Within r²SCAN+rVV10, the K2PbSnIBrCl4(11-1) surface (#2) is found to have an E_surf of 0.2 J m⁻². Within r2SCAN meta-GGA, a dilute Cu solute in Zr4C3Bi (#194) is found to have an enthalpy of solution of Cu of -0.46 eV, a solution energy of Cu referenced to its chemical potential at saturation of -0.43 eV, a misfit volume of Cu of -4.6 Å^3 and an enthalpy of solution at saturation relative to that from the pure element of 0.03 eV. Within r2SCAN meta-GGA, the (100) surface of Ti5Os8Ge3 (Pm-3m) is found to have an E_surf of 3.0 J m⁻². the Bi4HgW3O16(100) surface (#9) (on: cation) was studied in r2SCAN meta-GGA, where its E_ads(H2O) on a metal or metalloid ion equals -1.08 eV, its E_ads(NH3) on a metal or metalloid ion equals -1.28 eV and its ΔΔE_ads(H2O − NH3) at a metal/metalloid ion site equals 0.19 eV. Within r2SCAN meta-GGA, MoGeSi (#129) is found to have a ΔHf of -0.3 eV per atom. ordered Hf0.5Zr0.5N (#141) was studied in r2SCAN meta-GGA, where its cell volume per atom equals 12 A^3/atom. Ni3RhPt2 (#65) was studied in r2SCAN meta-GGA, where its density ρ equals 14.37 g/cm^3, its energy above the lowest-energy combination of other phases equals 13 meV per atom, its cohesion energy equals 5.21 eV per atom and its density of states at the Fermi level equals 1.09 per eV per atom. Within r²SCAN+U, KFeGe3O8 (#2) is found to have a largest atomic magnetic moment of 3.82 μB, a magnetisation μ0M of 0.00 T and an energy of the lowest non-ferromagnetic order relative to the ferromagnetic state of -7 meV per magnetic atom. the Pt2Zn(112) surface (#10) was studied in r2SCAN meta-GGA, where its WF equals 5.2 eV. The (30-32) surface of TbPdTl (P-62m) was studied in r2SCAN meta-GGA, where its E_surf equals 1.1 J m⁻². Within HSE06+D3, CuIn4SbF20 (P-1) is found to have a cell volume per atom of 15 A^3/atom. Within band alignment in G0W0 (on r²SCAN's bands), the Pb2TiO4(001) surface (#135) (atoms: as cut, against: water) is found to have a quasiparticle ionisation energy (IE) from G_0W_0 of 6.01 eV, an E_vac − E_CBM (G_0W_0) of 3.07 eV, a G0W0 driving force for photocatalytic hydrogen evolution at pH 7 of 0.95 eV, an OER overpotential χ(O₂) supplied by the G₀W₀ valence band edge at pH 7 of 0.76 eV and a G0W0 min(HER margin, OER margin) at pH = 7 of 0.76 eV.